Computed values

r2SCAN meta-GGA predicts that vacancy-assisted In migration in ruthenium monosilicide (Pm-3m, No. 221) (Ru-site substitutional–vacancy pair, vacancy also on the Ru site) (remark: not checked against measurements; activation energies built on it missed their lab check) has an activation energy for migration in three dimensions of 3.46 eV and a peak energy of the highest impurity–vacancy exchange step, measured from the most strongly bound impurity–vacancy pair of 3.46 eV. harmonic transition-state theory on rev-vdW-DF2 predicts that the reaction Hf(N(CH3)2)2CpN* → Hf(N(CH3)2)2(Cp)* + N* on Hf/N-terminated HfN(100) (remark: this method missed its lab check on barriers; a lower minimum than the products' lies just after the saddle; only an estimate, as no saddle converged) has a common logarithm of the rate constant of the back reaction in s⁻¹ per site, at 300 °C and unit coverages of 10.0. LC-ωPBE-D3(BJ)/SMD//B3LYP-D4 predicts that Si nitride Si-N bond cleavage by HF2⁻ (SiF3-N(SiH3)2 cluster, aqueous phase) (4 additional explicit water molecules, 1 M etchant, associative mechanism) (remark: this method missed its lab check; the change with temperature is unreliable; ωB97M-V's Si-N barriers are far below those from measured etch rates) has a log10 of the Eyring rate constant per bond (s⁻¹) at 80 °C and 1 M etchant of 7.3. DFT (PBEsol) gives the band of the symmetric Al-O stretch of OH bonded to Al (mixed with the Al-O stretch of O bonded to Al and Si; bend of OH bonded to Al; one mode per cell) at the reacting site before the step Al-O-H* + Hf(NMe2)4 → Al-O-Hf(NMe2)3* + HNMe2 (earlier: AlMe3 monomer binds at O-H and loses Me as CH4, then H2O replaces the grafted group's Me with OH, releasing CH4 (twice)) on α-cristobalite SiO2(101) with 4.9 single silanols per nm² (1.6 nm² cell) (remark: not checked against measurements; less sure, as it couples to atoms that were held; rough, from few k-points) an infrared intensity per cell, sum of the two in-plane polarizations of 35 km/mol. PBEsol on HSE06 geometries predicts that Y_Sn in rutile tin(IV) oxide (charge +1, spin 1, about C2v symmetry, nucleus: Sn with 6 O at 2.04 to 2.08 Å, 4.76 Å from the atom with the most spin, mean of 4 alike) (remark: not a gapped ground state in this method; the isotropic part lacks core polarization) has an isotropic component of the tin-119 hyperfine tensor of 18.2 MHz and an axial component b of the tin-119 hyperfine tensor (A∥ = A_iso + 2b) of -0.14 MHz. LAK on r2SCAN geometries predicts that an H atom (neighbours Ga at 1.65 Å (which has 4 O), In at 2.12 Å (4 O); nearest O at 2.45 and 2.53 Å) at an O vacancy holding one H (charge +1; as H on metal; the missing O was bonded to 1 In and 2 Ga; nearest metals Ga at 1.9 Å, In at 2.2 Å, Ga at 2.4 Å, Ga at 2.9 Å and Ga at 3.5 Å) in amorphous oxide of In and Ga in the atomic ratio 1:1 (remark: such values missed their lab check, which had only other elements; a learned potential made the glass) has a ²H quadrupolar coupling constant (C_Q) of 0.072 MHz and an electric field gradient asymmetry parameter of 0.04. r2SCAN+rVV10 gives the reaction Si-H* + Al(OMe)3 → Si-Al(OMe)2* + MeOH (ligand exchange on a hydrogen-ended surface) on Si(100)-2×1 slab with the dangling bond of every dimer atom saturated by one H (in-plane supercell area of 1.18 nm²) (remark: its k-points omit Γ, so the gap may be too wide) a slab LUMO energy relative to vacuum after the reaction step (any gaseous product removed) of -3.42 eV. r2SCAN meta-GGA gives the N_O-Si_Hf complex in hafnium zirconate (Pc, No. 7) (polar orthorhombic phase, Hf and Zr in alternate (001) planes, charge -1, at a 4-fold site of O, C1 symmetry, local vibrational mode: the 3rd highest of 3) (remark: its lab check passed, but had no case like this) a change in harmonic wavenumber when the defect's silicon-28 atom is replaced by silicon-30 of -2.3 cm⁻¹ and an isotopic shift in harmonic frequency on replacing the defect's ¹⁴N with ¹⁵N of -4.6 cm⁻¹. harmonic transition-state theory on r2SCAN+rVV10//rev-vdW-DF2 predicts that CH3OH* → CH2OH* + H* on Cp-precovered Ru(0001) (1.3 Cp/nm²) (in-plane cell area 1.59 nm²) (remark: the same calculation in rev-vdW-DF2 missed its lab check on clean surfaces' barriers; any barrier to entering the layer is left out) has a decadic logarithm of the reactive sticking coefficient at 300 °C in the absence of blocking by the layer of -2.0. DFT (PBEsol) predicts that the band of the antisymmetric Mo-O stretch of O bonded to Mo (one mode per cell) at the reacting site after the step O-H* + MoO2Cl2 → O-MoO2Cl* + HCl on amorphous InGaZnO4 slab bearing 6.9 OH per square nanometer of surface (in-plane cell area of 1.2 nm²) (remark: not checked against measurements; one small patch, and a learned potential made the glass; the product may have lower forms; rough, from few k-points) has an infrared intensity per cell, sum of the two in-plane polarizations of 390 km/mol. r2SCAN meta-GGA gives the Co-N pair (Co on Cu's site and interstitial N) in Cu (Fm-3m) (108-site supercell, 1.79 Å apart, sharing 4 host neighbours, N beside 5 Cu) a V_rel(pair) − ΣV_rel(isolated defects) of -1.2 Å3, a greatest distance moved by a host atom of 0.14 Å, a partial charge on cobalt from Bader analysis of 0.33 e, a d_min(Co-Cu) of 2.49 Å, an off-center displacement of Co of 0.09 Å and a partial charge on nitrogen from Bader analysis of -1.18 e. r2SCAN meta-GGA gives an O atom (bonded to 3 In and 1 Zn; 2.53 Å from the defect) at interstitial H (charge -1; as a hydroxyl; nearest metals Zn at 2.4 Å, In at 2.6 Å, Ga at 2.6 Å, In at 2.7 Å and In at 2.9 Å) in amorphous indium gallium zinc oxide with an atomic ratio of In:Ga:Zn = 3:1:1 (remark: not checked against measurements; a learned potential made the glass; metals trap two of the electrons, and in HSE06 such forms are almost never as stable as charge +1; includes a lasting rearrangement of the glass; without the cell's charged background, about 0.2 eV higher per unit of positive charge; with the core hole its sign may differ) an O 1s XPS binding energy shift (initial-state approximation) referenced to the mean of all O sites in the defect-free film of -0.15 eV and an initial-state O 1s core-level shift (CLS) from the same atom's binding energy in the pristine structure of 0.10 eV. PBEsol on r2SCAN+rVV10 geometries gives Ba-doped rock-salt SrO (1 Ba replacing Sr in 16 formula units) (pseudocubic axes with a ≤ b ≤ c, stress-free Im-3m structure) (remark: not checked against measurements) an average strontium Born charge along a of 2.45 e, a mean Born effective charge Z*bb of Sr of 2.45 e, an average dynamical effective charge of strontium in the c direction of 2.45 e, an average barium Born charge along a of 2.74 e, a mean Born effective charge Z*bb of Ba of 2.74 e and an average dynamical effective charge of barium in the c direction of 2.74 e. r2SCAN meta-GGA gives nitrogen vacancy (V_N) in the vicinity of the Si3N4/Si(001) interface (0.5 Å on the Si side of interface 2, site bonded to 3 Si atoms) (remark: one site in one model; the carrier is trapped on other atoms nearby; its rebonding leaves an atom further out short of a bond; not converged with the cell's size; the same calculation in HSE06 missed its lab check) a trap energy ET − EV for the 0/-1 transition, referenced to the Si valence band of 0.24 eV. HSE06 hybrid DFT gives Ni on Al's site in alpha-Al2O3 (R-3c) (charge -2, spin 1/2, about C1 symmetry, nucleus: O with 3 Al at 1.78 to 1.87 Å, 2.37 Å from the atom with the most spin) a smallest-magnitude principal value of the ¹⁷O hyperfine tensor of -2.14 MHz, an intermediate-magnitude principal value of the ¹⁷O hyperfine tensor of -2.24 MHz, a principal component of A(¹⁷O) with the largest absolute value of -7.32 MHz and an A_iso^core(¹⁷O) of 0.75 MHz. r2SCAN meta-GGA predicts that an added Co atom in a-AlN (ensemble mean over amorphous models, lowest-energy site in each) (remark: not checked against measurements; a learned potential made the glass) has a (2+/+) charge transition level above the VBM of 0.46 eV, a (+/0) charge transition level above the VBM of 1.61 eV and a (0/-) charge transition level above the VBM of 2.24 eV. ωB97M-V/SMD//B3LYP-D4 predicts that the second transition state in the aqueous cleavage of the Si-H bond of SiH2(SiH3)-H (a cluster model of silicon) by NH2O⁻ (3 further explicit waters, etchant at 1 mol/L, associative path; at this point: Si-H breaks and H transfer) has a Si–H(leaving group) Wiberg bond index of 0.18, an IAO charge on the central Si atom of 0.76 e and a q_IAO(leaving H) of -0.27 e. HSE06 hybrid DFT gives Ga_Al point defect close to the interface of amorphous Al2O3 on amorphous InGa3Zn2O8 (0.8 Å from interface 1 in a-Al2O3, coordinated by 6 O) (remark: one site in one model; shallow levels aren't counted) a stable defect charge from VBM to CBM of amorphous InGa3Zn2O8 of 0.00 e. r2SCAN meta-GGA predicts that the Be_Ga-S_O complex in monoclinic gallia (charge +1, on the Ga site with 4 O at 1.84 to 1.87 Å and the O site with 3 Ga at 1.84 to 1.94 Å, atom: Be with 3 O at 1.60 to 1.65 Å and 1 S at 2.14 Å, part of the defect) has a net Bader charge on Be in the ground state of 1.73 e. HSE06 ΔSCF on r2SCAN geometries predicts that an O atom (of a hydroxyl; neighbours Zn at 1.96 Å (which has 5 O), Zn at 2.02 Å (4 O), Zn at 2.03 Å (4 O); H at 0.968 Å; 0.97 Å from the defect) at interstitial H (charge +1; as a hydroxyl; nearest metals Zn at 2.5 Å, Zn at 2.6 Å, Zn at 2.6 Å, Zn at 2.7 Å and Zn at 2.9 Å) in amorphous oxide of In and Zn in the atomic ratio 1:2 (remark: a learned potential made the glass; without the cell's charged background, about 0.2 eV higher per unit of positive charge) has a core-electron binding energy shift ΔCEBE of O 1s from the O mean in the defect-free film of 1.92 eV. optB88-vdW//rev-vdW-DF2 predicts that the surface reaction CCCHC(CF)O* → CCCHC(C)O* + F* over θ-CuAl2(101) (Al/Cu termination) (remark: not checked against measurements) has a ΔEr (each adsorbed species calculated separately) of -2.03 eV. HISS predicts that the C_N-V_N complex in β-trisilicon tetranitride (P63/m, No. 176) (N sites: CN = 3 to Si, d_avg = 1.73 Å, and CN = 3 to Si, d_avg = 1.74 Å, M = 0 μB (q = 0), 1 μB (q = -1)) (remark: one vibration describes it poorly; from an extrapolated curve; such barriers missed their lab check, and real ones can be far lower) has a classical e⁻ capture barrier (CCD curve crossing, q_initial = 0) of 0.13 eV. B2GP-PLYP-D3(BJ)//ωB97X-D3(BJ) predicts that the gas-phase dissociative ionization e⁻ + RhCp(vtms)(CO) → RhCp(CO) + SiMe3(vinyl)⁺ + 2 e⁻ (vtms: vinyltrimethylsilane) (remark: not checked against measurements; a ground state's spin is unsure) has a thermochemical onset at 0 K of 11.47 eV. PBE0-D3(BJ)//ωB97X-D3(BJ) gives the gas-phase reaction Hf(OH)Cl3 + H2O → Hf(OH)2Cl2 + HCl (remark: the same calculation in ωB97M-V missed its lab check on activation energies; the saddle lies below the separated products) a ΔH‡(298 K) relative to separated reactants on the singlet surface of 14.6 kJ/mol.